At the HISS level, W on In's site with added H near the interface of amorphous Al2O3 on bixbyite In2O3(001) (3.7 Å into the bixbyite In2O3 from interface 1) (remark: one site in one model; the passivant doesn't stay bonded at the defect; not checked against measurements) shows a ΔE$_{rxn}$ of passivation at E$_{F}$ = (E$_{c}$ + E$_{v}$)/2 of bixbyite In$_{2}$O$_{3}$ (reference: H$_{2}$ molecules, negative = exothermic) of -0.80 eV.

At the harmonic transition-state theory on RPBE//rev-vdW-DF2 level, the decomposition of the AlO adsorbate to Al and O adatoms on tungsten (110) shows a decadic logarithm of the forward rate coefficient in s⁻¹ at 200 °C of 12.0, a decadic logarithm of the forward rate coefficient in s⁻¹ at 300 °C of 12.1, a decadic logarithm of the forward rate coefficient in s⁻¹ at 400 °C of 12.2 and a log10 of the reverse reaction rate per site in s⁻¹ at unit coverages and 300 °C of 8.2.

According to GGA-PBEsol, m-phase Hf$_{0.5}$Zr$_{0.5}$O$_{2}$ (P21/c) with a silicon content of 6.25% of all cations (epitaxial constraint: polar phase (001), biaxial strain 0%, orientation of lowest energy for this phase, 1 SQS, Hf$_{15}$Zr$_{15}$Si$_{2}$O$_{64}$) (remark: not checked against measurements) has a mean static relative permittivity at constant strain of 18.7, an out-of-plane static dielectric constant at constant strain, long and twofold axes lying in the film plane of 21.7, an average ion-clamped dielectric constant ε$_{∞}$ of 5.03, a smallest principal static relative permittivity, strain-clamped of 16.2, an intermediate principal clamped static permittivity ε^S of 18.3 and a maximum principal value of the clamped static dielectric tensor (constant strain) of 21.8.

According to GGA-PBEsol, the band of the Si-H stretch of SiH2 bonded to two Si (the lower in wavenumber of 2 such; one mode per cell) at the reacting site before the step Cl* + H* → HCl(g) (with one atom from each of two neighbouring top atoms that aren't dimerised (SiH-Cl and SiH-H); each site atom also has an outer H) on Si(001)-(2×1) surface terminated with hydrogen except at the reaction site (in-plane cell area of 2.4 nm²) has a vibrational frequency in the harmonic approximation of 2084 cm^-1.

At the HSE06 hybrid DFT level, interstitial F (F$_\text{i}$) in BN [F-43m] shows a F–N nearest-neighbour bond length for charge +1 of 1.35 Å, a F–B nearest-neighbour bond length for charge 0 of 1.29 Å and a F–B nearest-neighbour bond length for charge -1 of 1.58 Å.

According to rev-vdW-DF2, Si$_{2}$H$_{6}$* on Si-terminated TiSi$_{2}$(021) (C49 phase, cell with a < c < b) has a shortest Si–Ti bond length between adsorbate and surface of 3.17 Å, a shortest H–Ti bond length between adsorbate and surface of 1.95 Å, a maximum Si–H bond distance in the adsorbate of 1.55 Å and an intra-adsorbate Si–Si bond length of 2.35 Å.

At the rev-vdW-DF2 level, the reaction HCOOH* → CHOH* + O* on Ru(0001) precovered with 1.3 PhEt per nm² (1.59 nm² cell, PhEt: ethylbenzene) (remark: this method missed its lab check on clean surfaces' barriers; an adsorbed state may be short-lived) shows a reverse activation energy relative to the separately adsorbed products of 0.99 eV.

At the PBEsol on r2SCAN geometries level, osmium on the silver sublattice at the γ$_{us}$ configuration for (111) slip by 1/6[11-2] in Ag [Fm-3m] (remark: not checked against measurements; this method finds another magnetic state) shows a segregation energy at the site closest to the fault plane (negative = bound) of 0.117 eV and a ΔE$_{seg}$ (most favorable site near the fault, negative = segregation favored) of 0.003 eV.